Simulation summary

DFT-LDA run on tetragonal Zn2SSe in P-4m2, neutral Zn antisite on the Se site (Zn_Se), 32-atom cell, chemical potentials of the pure elements (remark: doubtful: it includes the strain energy of another functional's geometry) finished: defect formation energy = 4.0 eV
PET-OMat-S (machine-learned potential) run on orthorhombic Sn2NiCu5 in Pmm2, neutral Cu-site vacancy (V_Cu) (site 2 of 3), 32-atom cell, chemical potentials of the pure elements finished: defect formation energy = 0.4 eV
MACE-MPA-0 (machine-learned potential) run on NiAs-type PtBi in P63/mmc, neutral Pt vacancy, 48-atom cell, Bi-rich finished: defect formation energy = 0.1 eV
DFT (PBEsol) run on rhombohedral cesium iodate (CsIO3) in R3m, neutral O-site vacancy (V_O), 35-atom cell, chemical potentials of the pure elements finished: defect formation energy = 1.8 eV
r2SCAN meta-GGA run on orthorhombic Al4Cu2CoIr in Cmm2, neutral Ir-site vacancy (V_Ir), 32-atom cell, chemical potentials of the pure elements finished: defect formation energy = 3.5 eV
PET-OMAD-S (machine-learned potential) run on trigonal Mo4S3Se5 in P3m1, neutral S-site vacancy (V_S) (site 3 of 3), 36-atom cell, chemical potentials of the pure elements (remark: doubtful: it includes the strain energy of another functional's geometry) finished: defect formation energy = 3.1 eV
DFT (PBE) run on monoclinic Al2B3N4P in Cm, neutral N-site vacancy (V_N) (next to 4 B), 30-atom cell, chemical potentials of the pure elements (remark: doubtful: it includes the strain energy of another functional's geometry) finished: defect formation energy = 4.4 eV
MACE-MPA-0 (machine-learned potential) run on hexagonal PbAl5Ba5 in P-6m2, neutral native Pb interstitial (Pb_i), 33-atom cell, chemical potentials of the pure elements finished: defect formation energy = 0.6 eV
DFT (PBEsol) run on tetragonal AlGaIn2P4 in I-4, neutral Al-site vacancy (V_Al), 32-atom cell, chemical potentials of the pure elements finished: defect formation energy = 4.7 eV
DFT-LDA run on normal spinel magnesium orthotitanate, neutral Mg-site vacancy (V_Mg), 28-atom cell, chemical potentials of the pure elements (remark: doubtful: it includes the strain energy of another functional's geometry) finished: defect formation energy = 9.5 eV
revPBE run on filled skutterudite Fe4LaP12, neutral Fe-site vacancy (V_Fe), 34-atom cell, chemical potentials of the pure elements (remark: doubtful: it includes the strain energy of another functional's geometry) finished: defect formation energy = 3.6 eV
SevenNet-l3i5 (machine-learned potential) run on LaAgOS in P4/nmm, neutral Ag-on-S antisite, 32-atom cell, from the pure elements finished: defect formation energy = 2.8 eV